compound  symmetry  case  experimental value  functional  remark  result
Pt₂Si  Pnma, #62  -  Pt2Si (I4/mmm): formation enthalpy = -213 kJ/mol (298 K)  DFT-PBEsol  -  formation energy per atom -0.66 eV per atom
WGeSi  I4mm, #107  -2% biaxial strain in the (001) plane  -  DFT-PBEsol  -  cell volume per atom 13.7 A^3/atom
LuGaO₃  P3m1, #156  -3.6% biaxial strain in the (0001) plane  -  DFT-PBEsol  -  lowest zone-centre optic mode frequency (negative when imaginary) 79.13 cm^-1; average electronic part of the relative permittivity 4.271; mean long-wavelength refractive index 2.067
chalcopyrite LiInSe₂  I4̄2d, #122  -  -  DFT-PBE  without LO-TO splitting  highest phonon wavenumber at q = 0 (without LO–TO splitting) 328 cm^-1
Ca₂Ge  P6₃/mmc, #194  -  -  PBE+SOC  -  theoretical energy gap 0.00 eV
HfNbCN  P4/mmm  -  -  WC  doubtful: it includes the strain energy of another functional's geometry  formation energy per atom -1.26 eV per atom
Al₄PAs₃  I4̄2m, #121  -  -  DFT-PBE  -  electron band mass 0.31 m₀
B1 PbSe  -  -  zone-centre TO phonon = 44 cm⁻¹ (NaCl type, 77 K)  DFT (LDA)  without LO-TO splitting  highest phonon wavenumber at q = 0 (without LO–TO splitting) 47 cm^-1
Ni₅CuSb₂  Amm2, #38  -  -  DFT-PBEsol  doubtful: it includes the strain energy of another functional's geometry  formation energy per atom -0.12 eV per atom
Si₃Sb₄  P6₃/m, #176  -  -  PET-OMat-S (machine-learned potential)  without LO-TO splitting  highest phonon wavenumber at q = 0 (without LO–TO splitting) 320 cm^-1
SnGe₂Si₂  Cm, #8  +1% biaxial strain in the (001) plane  -  DFT (r2SCAN)  -  unit-cell edge length a 13.59 Å; lattice constant b 4.105 Å; c lattice constant 9.967 Å; mass density 4.410 g/cm³; average distance from each atom to its closest neighbor 2.440 Å; minimum first-shell coordination distance d_min of Ge 2.397 Å
GeTi₂O₆  C222, #21  on the lattice of GeHf2O6  -  DFT-PBE  -  electron band mass 1.37 m₀
Sr₂HfSnO₆  P4/mmm, #123  at 8 GPa  -  DFT-PBE  -  unit-cell edge length a 4.075 Å; c lattice constant 8.092 Å; mass density 7.024 g/cm³; average distance from each atom to its closest neighbor 2.190 Å; minimum first-shell coordination distance d_min of Sn 2.003 Å; maximum distance from Sn to its first-shell neighbors 2.038 Å
Sn3SiO8  R-3  +1.5% biaxial strain in the (10-10) plane  -  DFT-PBE  -  c lattice constant 9.050 Å; mass density 6.660 g/cm³; average distance from each atom to its closest neighbor 1.926 Å; minimum first-shell coordination distance d_min of Si 1.839 Å; maximum distance from Si to its first-shell neighbors 1.877 Å; out-of-plane strain normal to (101̄0) -1.046 %
FeTaS4  P-6m2  +3% biaxial strain in the (0001) plane, other dimensions held  -  PBE+D3(BJ)  -  net magnetic moment μ 0.26 μB/atom
Ga₃AlN₄  P4̄3m, #215  -0.5% uniaxial strain along [111]  -  DFT-PBE  -  unit-cell edge length a 4.507 Å; mass density 5.301 g/cm³; average distance from each atom to its closest neighbor 1.927 Å; minimum first-shell coordination distance d_min of N 1.902 Å; maximum distance from N to its first-shell neighbors 1.968 Å; mean transverse normal strain 0.085 %
ZnHgI₄  P4̄m2, #115  -2.4% biaxial strain in the (001) plane  -  PET-OMat-S+D3(BJ) (machine-learned potential)  without LO-TO splitting  highest phonon wavenumber at q = 0 (without LO–TO splitting) 205 cm^-1
Y3ScCu4  Im-3m  -0.5% biaxial strain in the (111) plane  -  DFT (r2SCAN)  -  unit-cell edge length a 6.806 Å; mass density 5.960 g/cm³; average distance from each atom to its closest neighbor 2.941 Å; minimum first-shell coordination distance d_min of Sc 2.941 Å; maximum distance from Sc to its first-shell neighbors 2.965 Å; out-of-plane strain normal to (111) 0.407 %
ZnAl₂SnO₆  P3̄m1, #164  -  -  MACE-MPA-0+D3(BJ) (machine-learned potential)  without LO-TO splitting  highest phonon wavenumber at q = 0 (without LO–TO splitting) 806 cm^-1
NaLiS₂  P6₃/mmc, #194  -  -  DFT-PBE  -  formation energy per atom -0.89 eV per atom
PtCo2NiB4  Pm  -1% biaxial strain in the (100) plane  -  PET-OMat-S (machine-learned potential)  -  cell volume per atom 8.5 A^3/atom
Al₄Se₃Te₃  P2/m, #10  -  -  DFT-PBE  -  N(E) within ~0.2 eV of EF 0.175 states/eV per atom
InP  I4/mcm, #140  -  -  DFT-PBE  -  N(E) within ~0.2 eV of EF 0.600 states/eV per atom
Ge₃Si  C2/m, #12  -1% biaxial strain in the (001) plane  -  PET-MAD-S 1.6 (machine-learned potential)  -  cell volume per atom 21.9 A^3/atom